Simulation summary

[harmonic transition-state theory on rev-vdW-DF2] the reaction Co(CH3NC(CH3)NCH2)* → Co* + CH3NC(CH3)NCH2* on Co(0001) (remark: this method missed its lab check on barriers): log10(k_f/s⁻¹) at 200 °C = 6.5, log10(k_f/s⁻¹) at 300 °C = 7.5, log10(k_f/s⁻¹) at 400 °C = 8.2, common logarithm of the rate constant of the back reaction in s⁻¹ per site, at 300 °C and unit coverages = 10.1
[RPBE//r²SCAN+rVV10] fluorine-modified In₂O₃(111) (bixbyite, bare starting surface, 1.7 substitutions/nm², each replacing one O with 2 F), reaction O(surface) + 2 HF(g) → 2 F(surface) + H2O(g), 1.78 nm² supercell (remark: not checked against measurements): mean ΔE_rxn from zero up to this coverage = -1.70 eV, mean energy change of the reaction on going from 0.6 nm⁻² to this coverage = -1.67 eV
[r²SCAN+rVV10] Ir(111) with an adatom, added Ir atom (originally bonded to 3 Ir) carrying 2 Cl and 3 CO, 1.59 nm² supercell (remark: a state may be metastable): Bader charge on Ir = 0.71 e, total Bader charge of the ligands = -1.36 e, displacement of the Ir atom toward the vacuum = 0.63 Å, bond length from the Ir atom to its nearest bonded surface atom = 2.77 Å, remaining surface coordination of the Ir atom, ligands excluded = 2
[r²SCAN+rVV10] AlMe3 adsorbed on GaAs(100)-(2×2), ending in As dimers with one H each, adsorbed as the whole molecule, 0.78 per square nanometre (remark: not checked against measurements; counts from the monomer, though the vapour can be largely dimers): E_ads (negative for stable adsorption) = -0.90 eV
[r²SCAN+rVV10] In-substituted rutile TiO₂ with interstitial lithium (8-f.u. supercell, 2 In_Ti, 2 Li_i), minimum-energy configuration among those examined, no residual stress, sp. gr. C2, rutile parent-cell axes (a ≤ b) (remark: not checked against measurements; undoped rutile TiO2 comes out much too soft; includes local shifts around the defects): mean Ti polar displacement along the a axis = 0.000 Å, mean polar off-centring of titanium along the b axis = 0.000 Å, mean polar displacement Δ_Ti along c = 0.028 Å
[r²SCAN+rVV10 on r²SCAN geometries] interstitial Ga impurity in carbon-doped silicon oxide (SiCOH) with 2 CH3 per 3 Si, net charge +1, Fermi energy at midgap, cell average over ground-state sites (remark: not checked against measurements; the glass is a bond-switching model): dissolution energy relative to bulk Ga = 1.26 eV, solution energy referenced to the isolated Ga atom = -1.77 eV
[DFT (PBEsol)] CoSi₂ (Fm-3m), Si_Co–V_Co defect complex (remark: the same calculation in r2SCAN missed its lab check on diffusion in compounds): migration energy = 2.04 eV, diffusion activation energy Q, E_f + E_m, stoichiometric composition at 300 °C = 3.42 eV
[r²SCAN ΔSCF on r²SCAN+rVV10 geometries] α-cristobalite SiO2(101) with 4.9 single silanols per nm², C atom (in C9H24HfN3; bonded to 3 H and C; one of 3 alike) of the adsorbed product of the step O-H* + Hf(NEtMe)4 → O-Hf(NEtMe)3* + HNEtMe, coverage 0.61 per nm² (remark: its lab check passed, but had no case like this; the product may have lower forms): C 1s XPS binding energy referred to the vacuum level of the surface before adsorption and calibrated to a single measured peak = 289.91 eV
[ωB97M-V//r²SCAN+rVV10] H-terminated Si(100)-(2×1), one H per dimer atom, etch step (*Si)2(*SiH)SiF + HF(g) → (*Si)2SiF2 + *SiH2 (HF breaking the Si-Si dimer bond), 1.18 nm² supercell (remark: r2SCAN+rVV10 missed its lab check on barriers): activation energy E_a, referenced to the adsorbed state = 1.61 eV, relative energy of the transition state, with the separated reactants as zero = 1.23 eV, reverse barrier = 2.87 eV
[binary-encounter-Bethe (BEB) theory on Hartree-Fock orbitals with an ωB97M-V threshold] gaseous TiCl2(NH2)2, name: diamidodichlorotitanium (remark: not checked against measurements; Hartree-Fock's electronic state may differ from DFT's): total ionisation cross section σ_ion for 70 eV electrons = 14.2 Å², total ionisation cross section σ_ion for 100 eV electrons = 13.9 Å², total ionisation cross section σ_ion for 200 eV electrons = 11.1 Å², total ionisation cross section σ_ion for 500 eV electrons = 6.56 Å², total ionisation cross section σ_ion for 1000 eV electrons = 3.99 Å²
[r²SCAN+rVV10] wurtzite Al0.75Sc0.25N with Y on 4.17% of the cation sites, stress-free, one quasi-random Al34Sc12Y2N48 cell: effective CN of Al = 4.0, average length of bonds to Al = 1.905 Å, effective CN of Sc = 4.0, average length of bonds to Sc = 2.080 Å, effective CN of Y = 4.0, average length of bonds to Y = 2.201 Å
[transition-state theory on ωB97M-V//r²SCAN+rVV10] H-covered Si0.75Ge0.25(001)-2×1, strained to the lattice of Si (−1.0%), reaction Si2H6(g) + H* → SiH3* + SiH4(g) (exchange with a surface group; the molecule's Si atom gives one of its own H atoms to the leaving group, and takes the surface's) at a surface Si atom, 2.36 nm² cell (remark: not checked against measurements; one random arrangement of the alloy): log10 k (s⁻¹) for barrier crossing from the adsorbed state, 800 °C = 3.7, log10 k (s⁻¹) for barrier crossing from the adsorbed state, 1000 °C = 5.1